At the harmonic transition-state theory on RPBE//rev-vdW-DF2 level, the reaction NbCp2* + H* → Nb(Cp)* + CpH* on Si-terminated NbSi2(10-12) (remark: a lower path, on which other bonds change too, may exist; the barrier may be far too high, as the path may not begin at the reactant's lowest pose; the path's real top is probably higher; only an estimate, as no saddle converged) shows a common logarithm of the rate constant of the back reaction in s⁻¹ per site, at 300 °C and unit coverages of -8.8. At the DFT (r2SCAN) level, Ir incorporated on the Ga sublattice in beta-gallium sesquioxide (uncharged, at the octahedral gallium position) shows a nearest-neighbor Ir–O distance (4 O atoms) of 2.05 Å, an Ir–O stretching force constant for the 4 nearest O neighbors of 11.5 eV/Å², a distance from Ir to each of its 5th through 6th closest O neighbors of 2.08 Å and a radial spring constant between iridium and the 5th to 6th closest oxygen atoms of 9.0 eV/Å². According to DFT-PBEsol, the band of the bend of OH bonded to Si (mixed with the Si-O stretch of OH bonded to Si; motion of the slab's own bonds; one mode per cell) at the reacting site before the step O-MoCl4* + H2S → O-MoCl3(SH)* + HCl (earlier: MoCl5 binds at O-H and loses Cl as HCl) on α-cristobalite SiO2(101) with 4.9 single silanols per nm² (1.6 nm² cell) (remark: not checked against measurements) has an infrared intensity per cell for polarization perpendicular to the surface of 14 km/mol. At the HISS level, an O vacancy with added 2 F near the interface of La-doped HfO2/SiO2 on Si(001) (interface 2 (first one between SiO2 and HfO2), 0.2 Å into a-HfO2) (remark: one site in one model; not checked against measurements) shows a binding energy of 2 F relative to free atoms (positive = bound), in charge state 0 before and after of 12.00 eV. According to DFT (r2SCAN), Al diffusion along the coincidence interface of Mo(110) with Ti-terminated TiN(111) (matched at 14:13 surface cells, rotated by 0.8°, TiN strained by 0.2% and -2.7%) (remark: this method missed its lab check; an idealized interface; may depend on the cell's width) has an aluminum interstitial or interstitialcy migration barrier in the [-111] direction of 1.10 eV and an aluminum interstitial or interstitialcy migration barrier in the [1-12] direction of 1.10 eV. At the PBEsol at r2SCAN's lattice level, Ga on As's site next to interstitial Li in zinc-blende GaAs [F-43m] (charge 0, Cs but nearly C3v symmetry, local vibrational mode: the 3rd highest of 4) shows a harmonic mode frequency ω (64-site supercell, Brillouin zone sampled at one point) of 353 cm⁻¹. At the r2SCAN on HSE06 geometries level, a vacant N site adjacent to Si incorporated on the B sublattice in BN (boron nitride) [F-43m, #216] (charge +1, spin 1/2, about Cs symmetry, nucleus: N with 4 B at 1.55 to 1.57 Å, 1.55 Å from the atom with the most spin, mean of 2 alike) (remark: in a test radical the isotropic part was over 25% off the all-electron value) shows an a_iso(¹⁴N) of 8.39 MHz and a dipolar hyperfine coupling T of ¹⁴N (A∥ = A_iso + 2T) of 1.46 MHz. At the ωB97M-V/SMD//B3LYP-D4 level, the first intermediate in the aqueous cleavage of the Ge-Si bond of GeH2(OH)-SiH3 (a cluster model of SiGe) by F⁻ with NH4⁺ (3 further explicit waters, etchant at 1 mol/L, its parts already together, associative path; at this point: adduct) shows a bond order (Wiberg) of the Ge–Si linkage to the departing fragment of 0.97, an IAO partial charge of the central Ge of 0.65 e, a net atomic charge of the leaving Si from IAO population analysis of 0.41 e and a WBI of the newly formed Ge–F bond of 0.16. According to rev-vdW-DF2//r2SCAN+rVV10, the removal of one surface atom as WF(g) on initially clean W(100) after adsorption of 7.5 F atoms per nm² (A = 0.80 nm² per surface cell) (remark: not checked against measurements; an upper bound; r2SCAN+rVV10's magnetism here may be an artefact) has a ΔE_rem (minimum over sites found, any ligands supplied by the surface) of 8.58 eV. At the ωB97M-V with measured sublimation enthalpies and rev-vdW-DF2's formation energy of the solid level, the reaction Co(EtCp)2(g) + Si2Cl6(g) + 8 H2(g) → CoSi2(s) + 7 C2H4(g) + 6 HCl(g) (remark: this method missed its lab check) shows a ΔH(298 K) of reaction of 4.43 eV. According to HSE06 on r2SCAN geometries, an In atom (bonded to 6 O; 3.54 Å from the defect) at interstitial H (charge -1; as a hydroxyl; nearest metals Zn at 2.5 Å, In at 2.5 Å, In at 2.7 Å, In at 2.8 Å and In at 3.0 Å) in amorphous In-Ga-Zn oxide (In:Ga:Zn = 4:1:1) (remark: such values missed their lab check, which had only other elements; a learned potential made the glass; metals trap two of the electrons, and in HSE06 such forms are almost never as stable as charge +1; includes a lasting rearrangement of the glass) has a quadrupole coupling constant C_Q of ¹¹⁵In of 75 MHz. According to G0W0@ωB97X-D3(BJ)//ωB97X-D3(BJ), gaseous Cu(acac)(C2H4) (name: (acetylacetonato)(ethylene)copper) (remark: not checked against measurements) has an electron binding energy of occupied level 1, numbered downward from the highest with degenerate levels taken together of 8.2 eV, an electron binding energy of occupied level 2, numbered downward from the highest with degenerate levels taken together of 8.3 eV, an electron binding energy of occupied level 3, numbered downward from the highest with degenerate levels taken together of 9.2 eV, an electron binding energy of occupied level 4, numbered downward from the highest with degenerate levels taken together of 9.7 eV, an electron binding energy of occupied level 5, numbered downward from the highest with degenerate levels taken together of 9.9 eV and an electron binding energy of occupied level 6, numbered downward from the highest with degenerate levels taken together of 10.5 eV. At the DFT (r2SCAN) level, an O atom (bonded to 4 In; 2.61 Å from the defect) at an O vacancy holding one H (charge -1; as H on metal; the missing O was bonded to 2 In and 1 Ga; nearest metals In at 1.8 Å, In at 1.8 Å, Ga at 2.1 Å, In at 3.1 Å and Ga at 3.2 Å) in amorphous In-Ga-Zn-O (In:Ga:Zn = 4:2:3) (remark: not checked against measurements; a learned potential made the glass; it may ionize in a larger cell; metals trap two of the electrons, and in HSE06 such forms are almost never as stable as charge +1; without the cell's charged background, about 0.2 eV higher per unit of positive charge; with the core hole its sign may differ) shows an initial-state O 1s core-level binding energy shift relative to the O average in the defect-free film of 0.09 eV and an O 1s binding energy shift in the initial-state approximation, relative to the same atom without the defect of -0.08 eV. According to r2SCAN+rVV10//rev-vdW-DF2, solid Fe(C11H11ClSi) (C11H11ClSi has SMILES C[Si](Cl)(c1ccc[cH-]1)c1ccc[cH-]1) (molecular crystal, space group Cc, Z = 2 per primitive cell) (remark: the same calculation in rev-vdW-DF2 missed its lab check on differences between like compounds; melting and decomposition are ignored) has a decimal logarithm of the saturated vapour pressure in Pa at 25 °C of -1.8, a decimal logarithm of the saturated vapour pressure in Pa at 50 °C of -0.5, a decimal logarithm of the saturated vapour pressure in Pa at 100 °C of 1.6, a decimal logarithm of the saturated vapour pressure in Pa at 150 °C of 3.1 and a temperature at which the vapour pressure of the solid reaches 1 Torr of 390 K. According to DFT (r2SCAN), an H atom (neighbours Ga at 1.65 Å (which has 4 O), In at 2.29 Å (5 O); nearest O at 2.63 and 2.63 Å) at an O vacancy holding one H (charge 0; as H on metal; the missing O was bonded to 2 In and 2 Ga; nearest metals Ga at 2.0 Å, Ga at 2.0 Å, In at 2.5 Å, In at 2.5 Å and In at 3.5 Å) in amorphous In-Ga-Zn oxide (In:Ga:Zn = 2:3:1) (remark: not checked against measurements; a learned potential made the glass; this form is never the stable one in HSE06) has a ¹H a_iso of 96 MHz, a principal hyperfine parameter A_ii of ¹H (smallest in magnitude) of 89.0 MHz, an intermediate-magnitude principal value of the ¹H hyperfine tensor of 91.0 MHz and a ¹H A-tensor principal value (largest by absolute value) of 107 MHz. At the harmonic transition-state theory on RPBE//rev-vdW-DF2 level, the loss of one H atom from adsorbed NH3 to the Mo(321) surface, leaving NH2* and H*, at a CO precoverage of 9.0 per nm² (lateral cell area: 1.11 nm²) (remark: the layer has a lower arrangement that the search missed; the search may have missed a lower arrangement of the layer; any barrier to entering the layer is left out) shows a log10(reaction probability per collision from the gas) at 300 °C, site blocking by the layer ignored of -11.3. At the DFT (r2SCAN) level, an P atom on the Si site of a Si dangling bond backed by three N, near the interface of Si3N4 on the polar faces of Al0.25Ga0.75N (5.1 Å into amorphous Si3N4 from interface 2 (N face, (000-1), of Al0.25Ga0.75N)) (remark: one site in one model; the same calculation in HSE06 missed its lab check) shows a thermodynamic charge transition level ε(0/-1) referenced to the Al0.25Ga0.75N valence band maximum of 2.70 eV. According to TASK on r2SCAN geometries, heavily doped AlAs (F-43m) with 3.12% substitution of As by Se ([Se] = 6.8×10²⁰ cm⁻³) (non-SOC calculation, ordered array of neutral impurities, host at its undoped r2SCAN lattice constants) (remark: not checked against measurements) has a height of the Fermi level above the conduction band bottom of 0.340 eV. According to hybrid DFT (HSE06), a vacant O site adjacent to Si incorporated on the La sublattice in A-type lanthanum sesquioxide (charge 0, spin 1/2, on the O site with 4 La at a mean 2.39 Å, about Cs symmetry, nucleus: La with 6 O at 2.38 to 2.76 Å, with the most spin, mean of 2 alike) (remark: hardly checked against measurements for such a metal; this charge is never the stable one; the orbital term is left out, and may be large; the isotropic part lacks core polarization) has an eigenvalue of the ¹³⁹La hyperfine interaction tensor with the smallest absolute value of 101 MHz, a lanthanum-139 principal hyperfine constant A_2 (second largest in magnitude) of 106 MHz and a principal ¹³⁹La hyperfine coupling of largest magnitude of 155 MHz. According to rev-vdW-DF2, OOH on Cl/Ru(0001) at an Cl precoverage of 5.9 atoms/nm² (lateral cell area: 1.02 nm²) (remark: an adsorbed state may be short-lived) has a sum of net atomic Bader charges over the adsorbate of -0.56 e, an adsorption-induced work function shift Δφ of 0.23 eV and a highest harmonic vibrational frequency of the adsorbate of 3319 cm⁻¹. According to binary-encounter-Bethe (BEB) theory on G0W0 levels//ωB97X-D3(BJ), gaseous RuOBr3 (name: tribromooxoruthenium) (remark: not checked against measurements) has an electron-impact ionization rate constant (Maxwellian EEDF, T_e = 2 eV) of 5.6e-16 m³/s, an electron-impact ionization rate constant (Maxwellian EEDF, T_e = 3 eV) of 4.6e-15 m³/s, an electron-impact ionization rate constant (Maxwellian EEDF, T_e = 5 eV) of 2.9e-14 m³/s and an electron-impact ionization rate constant (Maxwellian EEDF, T_e = 10 eV) of 1.4e-13 m³/s. According to DFT (LDA), rock-salt GaN co-doped with 12.5 at.% Li and 12.5 at.% Ta (cation basis) (cell and ions relaxed to zero stress, single Ga36Li6Ta6N48 SQS cell) (remark: not checked against measurements) has an a-axis lattice parameter of 4.223 Å. At the hybrid DFT (HSE06) level, N-on-O substitutional defect near the amorphous SiO2/amorphous InGaZnO4 heterointerface (a-SiO2 side, 0.3 Å from interface 1, local coordination 1 In + 1 Si + 1 Zn) (remark: one site in one model; this method missed its lab check) shows a Fermi-contact term A_iso for O-17, atom of highest spin density, q = +2 of -44.9 MHz. According to RPBE, sulfur segregated at the Ru(0001)∥N-terminated wz-AlN(000-1) coincidence interface (Γ = 1/0.76 atoms/nm², 4:3 interface supercell, twisted by 30°, AlN lattice strained 0.5% and 0.5%) (remark: the same calculation in r2SCAN missed its lab check; an idealized interface, with no sites tried inside the AlN) has a Rice-Wang strengthening energy per solute atom (positive = strengthening, negative = embrittling), solute remaining on the Ru surface of -2.33 eV.